DFT results

r2SCAN ΔSCF on r2SCAN+rVV10 geometries gives a surface Hf atom (bonded to 5 O and N, and to N of the adsorbate; 1.1 Å below the adsorbate-free surface's top heavy atom) beside intact adsorbed Hf(NMe2)4 on aminated m-HfO₂(001) with 3.8 bridging NH₂/nm² and 3.8 bridging OH/nm² (surface coverage 0.95 nm⁻²) (remark: its lab check passed, but had no case like this; the surface is metastable, as it has a lower form; at best metastable, as a reacted form is lower; less sure for a transition metal in a compound) an initial-state part of the Hf 4f7/2 shift (relative to the substrate's own line) of -0.04 eV.